- BeCdPb2As4 (space group I-4), -1.2% uniaxial strain along [110]: DFT-PBEsol density of states within about 0.2 eV of the Fermi level 0.086 states/eV per atom, energy relative to the unstrained cell 0.837 meV/atom, uniaxial stress, positive in tension -0.838 GPa
- Co2Ga2Ge (space group P-3m1), +2% biaxial strain in the (0001) plane: DFT-r2SCAN density of states within about 0.2 eV of the Fermi level 0.684 states/eV per atom, mean in-plane stress, positive in tension 6.242 GPa
- monoclinic Sc2CoGaGe (scandium cobalt gallium germanide) (space group C2/m, No. 12): DFT-r2SCAN density of states within about 0.2 eV of the Fermi level 0.591 states/eV per atom
- orthorhombic MnPd2 intermetallic (space group Cmcm, No. 63): DFT-r2SCAN (remark: not the ground state) density of states within about 0.2 eV of the Fermi level 0.395 states/eV per atom, spin polarisation near the Fermi level -25.68 %, shear modulus (Hill average) 29.70 GPa, Young's modulus (Hill average) 83.57 GPa, largest spin moment on one atom 4.257 μB, Poisson's ratio (Hill average) 0.407; vs measured: MnPd2 (orthorhombic, Pnma): ordered moment = 4 μB (powder, for Mn, sample with 32 at% Mn, neutron diffraction)
- tetragonal WRhNi2 intermetallic (space group I4/mmm, No. 139), -1.5% (100) biaxial strain, out-of-plane dimension fixed: WC density of states within about 0.2 eV of the Fermi level 0.693 states/eV per atom, mean Fermi velocity 3.333 10⁵ m/s
- orthorhombic Sc2PdGa2 intermetallic (space group Amm2, No. 38), keeping the Sc2NiGa2 lattice: AM05 density of states within about 0.2 eV of the Fermi level 0.692 states/eV per atom
- orthorhombic Ge3Hf2Ni2Si (space group Amm2, No. 38): mBEEF density of states within about 0.2 eV of the Fermi level 0.274 states/eV per atom
- tetragonal Mg4CuGa intermetallic (space group I422, No. 97): vdW-DF-cx density of states within about 0.2 eV of the Fermi level 0.372 states/eV per atom
- orthorhombic CaAu4P2 (calcium gold phosphide) (space group Cmmm, No. 65): DFT-PBEsol density of states within about 0.2 eV of the Fermi level 0.223 states/eV per atom
- B19 IrW, under uniaxial strain of +2.4% in the [001] direction: optB88-vdW density of states within about 0.2 eV of the Fermi level 0.682 states/eV per atom
- tetragonal CuInSb (copper indium antimonide) (space group I4mm, No. 107): rev-vdW-DF2 density of states within about 0.2 eV of the Fermi level 0.433 states/eV per atom
- tetragonal WNi4Pd2Zn intermetallic (space group P-4m2, No. 115): DFT-HSE06 density of states within about 0.2 eV of the Fermi level 0.161 states/eV per atom
- orthorhombic B4N3Sb (space group Amm2, No. 38): DFT-r2SCAN density of states within about 0.2 eV of the Fermi level 0.159 states/eV per atom
- cubic TiOsFeAl intermetallic (space group F-43m, No. 216), (001) biaxial strain, ε = +1.2%: PBEsol+SOC density of states within about 0.2 eV of the Fermi level 0.841 states/eV per atom, largest spin moment on one atom 0.836 μB, largest orbital moment on one atom, in size 0.075 μB
- monoclinic TiAl6 intermetallic (space group C2/m, No. 12): PBEsol+SOC density of states within about 0.2 eV of the Fermi level 0.687 states/eV per atom
- cubic Au (space group Im-3m, No. 229): DFT (LDA) density of states within about 0.2 eV of the Fermi level 0.268 states/eV per atom, mean Fermi velocity 14.48 10⁵ m/s
- tetragonal Rh5Au intermetallic (space group P4/mmm, No. 123), keeping the Rh5Ni lattice: DFT (LDA) density of states within about 0.2 eV of the Fermi level 1.179 states/eV per atom
- Mn5Fe4Pd (space group P4/mmm): optPBE-vdW density of states within about 0.2 eV of the Fermi level 1.105 states/eV per atom, spin polarisation near the Fermi level 49.21 %, largest spin moment on one atom 3.206 μB
- hexagonal NbIrCo intermetallic (space group P6_3/mmc, No. 194): DFT-r2SCAN density of states within about 0.2 eV of the Fermi level 0.733 states/eV per atom, shear modulus (Hill average) 127.0 GPa, Young's modulus (Hill average) 331.6 GPa, elastic constant C11 476.5 GPa, elastic constant C12 233.5 GPa, elastic constant C13 155.1 GPa
- tetragonal Ta5Mo3 intermetallic (space group P4/mmm, No. 123): HISS density of states within about 0.2 eV of the Fermi level 0.764 states/eV per atom
- ScBiO2 (space group R-3m): DFT-r2SCAN density of states within about 0.2 eV of the Fermi level 0.112 states/eV per atom
- hexagonal La6CoSn2 intermetallic (space group P-62m, No. 189), (0001) biaxial strain, ε = +0.75%: DFT-HSE06 density of states within about 0.2 eV of the Fermi level 1.013 states/eV per atom, energy relative to the unstrained cell 0.769 meV/atom, mean in-plane stress, positive in tension 0.570 GPa
- Ba2TaGeO6 (space group P4/mmm), on the lattice of Ba2TaSnO6: DFT-HSE06 density of states within about 0.2 eV of the Fermi level 0.070 states/eV per atom, shear modulus (Hill average) 72.95 GPa, Young's modulus (Hill average) 169.6 GPa, elastic constant C11 219.3 GPa, elastic constant C12 62.15 GPa, elastic constant C13 40.50 GPa
- orthorhombic Ag7In intermetallic (space group Fmmm, No. 69): rMS-RPBEl density of states within about 0.2 eV of the Fermi level 0.282 states/eV per atom
- tetragonal Y5Cu4Ga intermetallic (space group P4/mmm, No. 123): vdW-DF3-opt1 density of states within about 0.2 eV of the Fermi level 0.632 states/eV per atom
- rhombohedral Fe2CoPd3Ni2 intermetallic (space group R3m, No. 160), at 3 GPa: DFT-r2SCAN density of states within about 0.2 eV of the Fermi level 0.911 states/eV per atom, spin polarisation near the Fermi level -66.51 %, largest spin moment on one atom 3.120 μB
- orthorhombic Nb5Pb intermetallic (space group Cmmm, No. 65), shear strain of +3.6% between the [001] and [100] directions: WC density of states within about 0.2 eV of the Fermi level 0.868 states/eV per atom
- RuPd3Co2Si3 (space group Amm2): LAK density of states within about 0.2 eV of the Fermi level 0.342 states/eV per atom, spin polarisation near the Fermi level -18.48 %, largest spin moment on one atom 1.644 μB
- tetragonal BaPd2Sb2 (barium palladium antimonide) (space group I4/mmm, No. 139), under uniaxial strain of +2.4% in the [100] direction: DFT-HSE06 density of states within about 0.2 eV of the Fermi level 0.358 states/eV per atom
- orthorhombic Mn3Ga4 intermetallic (space group Immm, No. 71): mBEEF density of states within about 0.2 eV of the Fermi level 0.395 states/eV per atom, spin polarisation near the Fermi level -19.27 %, largest spin moment on one atom 3.562 μB
- orthorhombic MoAu5 intermetallic (space group Cmmm, No. 65), keeping the MoRh5 lattice: optB86b-vdW density of states within about 0.2 eV of the Fermi level 0.943 states/eV per atom, spin polarisation near the Fermi level 1.60 %, largest spin moment on one atom 0.594 μB
- Pb2HfNbO6 (space group Fm-3m): OFR2 density of states within about 0.2 eV of the Fermi level 0.432 states/eV per atom